## In2NSe (space group #166)
PW91 results
formation energy: -0.01 eV/atom

## FeCoPtMn (space group #47)
PBEsol results
remark: not the ground state
formation energy: -0.02 eV/atom

## MgSnN2 (space group #156)
MACE-MPA-0 (machine-learned potential) results
formation energy: -0.30 eV/atom

## Co3Sn2S2 (space group R-3m)
r2SCAN results
remark: doubtful: it includes the strain energy of another functional's geometry
formation energy: -0.30 eV/atom

## NiCoPtAl3 (space group #99)
PBEsol results
formation energy: -0.74 eV/atom

## ordered Ga0.5Al0.5BN2 (space group #8)
LDA results
remark: doubtful: it includes the strain energy of another functional's geometry
formation energy: -1.11 eV/atom

## YV2Fe5Co5 (space group #44)
PBE results
formation energy: -0.09 eV/atom

## Sn5C3 (space group #215)
PBE results
formation energy: 0.99 eV/atom